Simulation summary

When Ga₆NP₃As₂ in No. 1 is calculated with N12, the calculated electronic gap between occupied and empty levels is 0.000 eV.

When a zinc atom occupying a platinum lattice site (6-fold site) in La₃Pt₄Ga₄ in No. 12 (1-in-12 replacement) is calculated with r2SCAN, the average DOS within approximately ±0.4 eV of the Fermi level is 0.472 states/eV per atom.

We ran PBEsol on WPt₂Cu in No. 123 and found that its Debye temperature from elastic constants is 349.5 K.

When CuPt₃Co₄O₈ in No. 166 is calculated with PET-OMAD-S (machine-learned potential), the Debye temperature from elastic constants is 475.1 K.